DFT results

## Rb3Pt2Sc3S10 (Cm)
DFT-HSE06 results
calculated direct band gap: 2.26 eV

## BiHSe₂O₆ (Cmc2₁)
DFT-HSE06 results
calculated direct band gap: 5.25 eV

## SrBi2O6 (P-31m)
DFT-HSE06 results
calculated direct band gap: 2.95 eV

## RbHgF3 (P4/mmm)
DFT-HSE06 results
calculated direct band gap: 5.17 eV
ρ_calc: 6.25 g/cm^3

## Li₂Na₂TeO₅ (C2/m)
DFT-HSE06 results
calculated direct band gap: 4.74 eV

## RbMn2PO (I4mm)
r2SCAN+rVV10 results
calculated direct band gap: 0.50 eV

## Ba4Bi2Te (I4/mmm)
DFT-HSE06 results
calculated direct band gap: 0.34 eV
ρ_calc: 4.97 g/cm^3
energy above the lowest-energy combination of other phases: 292 meV per atom

## Au₃Cs₃As₂ (P6₃mc)
DFT-HSE06 results
calculated direct band gap: 2.22 eV

## OsPS (P2₁/c)
DFT-HSE06 results
calculated direct band gap: 1.77 eV

## As2SeS2 (Cmc21)
DFT-HSE06 results
calculated direct band gap: 2.51 eV

## Pb2MgTeO6 (Fm-3m)
DFT-HSE06 results
calculated direct band gap: 4.22 eV

## HgAs₂ (Pna2₁)
DFT-HSE06 results
calculated direct band gap: 0.99 eV

## CsTl3F4 (P63mc)
DFT-HSE06 results
calculated direct band gap: 4.11 eV

## BeLiN (P2₁/c)
DFT-HSE06 results
calculated direct band gap: 4.19 eV
ρ_calc: 1.99 g/cm^3

## AgBeAlTe3 (P21)
DFT-HSE06 results
calculated direct band gap: 2.75 eV
ρ_calc: 5.27 g/cm^3
energy above the lowest-energy combination of other phases: 29 meV per atom

## RbKCrO4 (P3m1)
DFT-HSE06 results
calculated direct band gap: 4.61 eV

## As4OS3·H2O (P1)
r2SCAN+D4 results
calculated direct band gap: 2.58 eV

## HgAs₂O₆ (P3̄1m)
DFT-HSE06 results
calculated direct band gap: 3.52 eV

## ZrCu₂K₂Te₄ (P4₂/nnm)
DFT-HSE06 results
calculated direct band gap: 2.49 eV

## MgKP (P4/nmm)
r2SCANh results
calculated direct band gap: 2.80 eV
ρ_calc: 2.10 g/cm^3
energy above the lowest-energy combination of other phases: -170 meV per atom

## WGd₂O₆ (P2₁2₁2₁)
r2SCAN+U results
calculated direct band gap: 3.85 eV

## GaGd₃O₆ (Cmc2₁)
DFT-HSE06 results
calculated direct band gap: 5.46 eV
ρ_calc: 7.63 g/cm^3
energy above the lowest-energy combination of other phases: -5 meV per atom

## Tl3TaO4 (Imm2)
DFT-HSE06 results
calculated direct band gap: 3.97 eV
ρ_calc: 7.85 g/cm^3
energy above the lowest-energy combination of other phases: 21 meV per atom

## Fe₂TlO₅ (P1̄)
r2SCAN+U results
calculated direct band gap: 0.33 eV